{"compound": "ordered Mg0.5Hg0.5SiSb2", "space_group": "I-4, tetragonal", "method": "DFT-r2SCAN", "electron effective mass [m_e]": 0.06}
{"compound": "Li2KSeCl", "space_group": "I4mm, tetragonal", "method": "SCAN+rVV10", "electron effective mass [m_e]": 0.44}
{"compound": "ordered Ta0.75Nb0.25CoGe", "space_group": "P-43m, cubic", "method": "DFT-PBEsol", "electron effective mass [m_e]": 1.52}
{"compound": "AlLiNa2I4", "space_group": "I4/mmm, tetragonal", "method": "DFT-PBEsol", "electron effective mass [m_e]": 0.19}
{"compound": "YSc2InN4", "space_group": "I4/mmm", "method": "DFT-PBEsol", "electron effective mass [m_e]": 0.30}
{"compound": "ordered In0.8Al0.2P0.8Sb0.2", "space_group": "Imm2, orthorhombic", "method": "BEEF-vdW", "electron effective mass [m_e]": 0.05}
{"compound": "Cd4Mg2SeTe5", "space_group": "P3m1, trigonal", "method": "DFT (LDA)", "electron effective mass [m_e]": 0.09}
{"compound": "ordered Cd0.2Mg0.8S0.4Se0.6", "space_group": "Imm2, orthorhombic", "method": "DFT-PBEsol", "electron effective mass [m_e]": 0.19}
{"compound": "InScLuF7", "space_group": "Amm2, orthorhombic", "method": "DFT-PBEsol", "electron effective mass [m_e]": 1.25}
{"compound": "BiNbLi2O6", "space_group": "R-3, rhombohedral", "method": "DFT-PBEsol", "electron effective mass [m_e]": 0.70}
{"compound": "ordered MgSe0.5Te0.5", "space_group": "P4/mmm, tetragonal", "method": "N12", "electron effective mass [m_e]": 0.24}
{"compound": "ordered PbS0.25Se0.25Te0.5", "space_group": "Pmm2, orthorhombic", "method": "vdW-DF-C09", "remark": "doubtful", "electron effective mass [m_e]": 0.15}
{"compound": "Tl2LiNa2Br5", "space_group": "C2/m, monoclinic", "method": "DFT-r2SCAN", "electron effective mass [m_e]": 0.66}
{"compound": "TiSi5C6", "space_group": "P3m1", "method": "DFT (LDA)", "electron effective mass [m_e]": 0.49}
{"compound": "Mn5Cd2Te7", "space_group": "R3m, rhombohedral", "method": "DFT-r2SCAN", "remark": "not the ground state", "electron effective mass [m_e]": 3.01}
{"compound": "LiZn2InO4", "space_group": "I-42m", "method": "rMS-RPBEl", "electron effective mass [m_e]": 0.24}
{"compound": "Pb4Se2STe", "space_group": "Pm", "method": "mBEEF", "remark": "doubtful", "electron effective mass [m_e]": 0.53}
{"compound": "BeHgC4N4S4", "space_group": "I-4, tetragonal", "method": "DFT-PBEsol", "electron effective mass [m_e]": 2.48}
{"compound": "AgYTe2", "space_group": "P-3m1, trigonal", "method": "EV93", "electron effective mass [m_e]": 0.53}
{"compound": "GaAgBe2Se4", "space_group": "I-42m, tetragonal", "method": "DFT-PBEsol", "electron effective mass [m_e]": 0.17}
{"compound": "KBrI2", "space_group": "P6_3/mmc, hexagonal", "method": "DFT-r2SCAN", "electron effective mass [m_e]": 0.68}
{"compound": "CdLiCsS2", "space_group": "P3m1, trigonal", "method": "DFT-PBEsol", "electron effective mass [m_e]": 0.22}
{"compound": "Zn2Rb2OSe2", "space_group": "C2/m, monoclinic", "method": "DFT (LDA)", "electron effective mass [m_e]": 0.20}
{"compound": "SrNbSbO6", "space_group": "Cm", "method": "optB86b-vdW", "electron effective mass [m_e]": 0.72}